Simulation summary

DFT-HSE06 predicts that the (Ag_Zn–Li_Zn) defect complex in zincite (zinc(II) oxide) (charge 0, spin 1, about Cs symmetry, nucleus: Zn with 4 O at 1.96 to 1.98 Å, 3.28 Å from the atom with the most spin, mean of 2 alike) (remark: the isotropic part lacks core polarization) has a principal component of A(⁶⁷Zn) with the smallest absolute value of -5.50 MHz, a middle ⁶⁷Zn A-tensor principal value (ordered by magnitude) of -5.98 MHz and a principal component of A(⁶⁷Zn) with the largest absolute value of -7.69 MHz.